[MACE-MPA-0 (machine-learned potential)] CoNiOsSi6 (space group Imm2): lowest zone-center optical phonon frequency (negative if imaginary) = 76.44 cm⁻¹
[PBE] Ga-I, +3.6% (100) biaxial strain: lowest zone-center optical phonon frequency (negative if imaginary) = 73.26 cm⁻¹
[SevenNet-l3i5 (machine-learned potential)] Ba2O9SrZr3 (space group Amm2): lowest zone-center optical phonon frequency (negative if imaginary) = 24.88 cm⁻¹
[Vashishta (force field)] α-quartz SiO2 (space group P3121), at 20 GPa: lowest zone-center optical phonon frequency (negative if imaginary) = 160.2 cm⁻¹
[PBE] Co2Cl3Br3, sheet: lowest zone-center optical phonon frequency (negative if imaginary) = 86.95 cm⁻¹
[r2SCAN] CoSe (space group P63/mmc), uniaxially strained by -1.2% along [0001]: lowest zone-center optical phonon frequency (negative if imaginary) = 100.1 cm⁻¹
[PBE] O4TaTi (space group P-4m2): lowest zone-center optical phonon frequency (negative if imaginary) = -168.2 cm⁻¹
[PBE] Ag2Ga3 (space group P-3m1): lowest zone-center optical phonon frequency (negative if imaginary) = 42.90 cm⁻¹
[PBEsol] HgSSeZn (space group Pmm2): lowest zone-center optical phonon frequency (negative if imaginary) = 34.59 cm⁻¹
[SevenNet-0 (machine-learned potential)] CaPd5 (space group P6/mmm), +0.8% (0001) biaxial strain: lowest zone-center optical phonon frequency (negative if imaginary) = -37.30 cm⁻¹
[PBE] Ba2CaMoO6 (space group I4/m): lowest zone-center optical phonon frequency (negative if imaginary) = 27.98 cm⁻¹, average electronic part of the relative permittivity = 4.788, n_∞ (orientational average) = 2.188, birefringence (n_e − n_o) = 0.014
[PET-OMAD-S (machine-learned potential)] InGa3NSb3 (space group R3m): lowest zone-center optical phonon frequency (negative if imaginary) = 47.26 cm⁻¹